At the r2SCAN level, NiSc$_3$Si$_3$(20$\bar{1}$) (C2/m) (top layer Sc, then ScSi) shows a work function of 3.02 eV.
According to r2SCAN, CuIn$_3$La$_3$Pd$_2$(10$\bar{1}$0) (P$\bar{6}$2m) (top layer La, then Pd) has a work function of 2.67 eV.
According to r2SCAN, Pd$_3$Sr$_3$Zn(010) (Cmcm) (top layer 2 Sr, then Pd) has a work function of 2.32 eV.
At the r2SCAN level, cubic NNi$_4$(110) (top layer a half layer of Ni, then Ni$_2$N) shows a work function of 4.73 eV.
At the r2SCAN level, the (101) surface of EuC2 (I4/mmm) (ending in half a plane of Eu over C) shows a work function of 2.31 eV.
According to r2SCAN, AuSnY(0001) (P6$_3$mc) (top layer a half layer of Y, then Sn) has a work function of 2.79 eV.
According to r2SCAN, CuMgPd$_2$(100) (Fm$\bar{3}$m) (top layer MgCu, then 2 Pd) has a work function of 3.25 eV.
At the r2SCAN level, BHfRh$_3$(100) (Pm$\bar{3}$m) (top layer a half layer of HfRh, then Rh$_2$B) shows a work function of 3.77 eV.
At the r2SCAN level, the (10-11) surface of Sn2TaNbS4 (P-6m2) (ending in Nb over Sn and S) shows a work function of 3.87 eV.
According to r2SCAN, Mg$_3$Ru$_2$Y$_4$(001) (P2/m) (top layer Mg, then Y) has a work function of 3.33 eV.
At the r2SCAN level, As$_2$Ni$_4$Y(211) (P4$_2$/mnm) (top layer Ni, then NiAs) shows a work function of 4.21 eV.
At the r2SCAN level, the (112) surface of D022 NbPd3 (I4/mmm) (ending in NbPd3 over NbPd3) shows a work function of 4.83 eV.
At the r2SCAN level, the (010) surface of V3GeC (Cmcm) (ending in Ge over Ge) shows a work function of 4.96 eV.
At the r2SCAN level, InRhU(10$\bar{1}$0) (P$\bar{6}$2m) (top layer U, then Rh) shows a work function of 3.26 eV.
At the r2SCAN level, BHf$_3$N$_2$(011) (Immm) (top layer a half layer of Hf, then N, Hf and B) shows a work function of 2.39 eV.
According to r2SCAN, the (101) surface of La5Sn3O (I4/mcm) (ending in La over SnO) has a work function of 2.68 eV.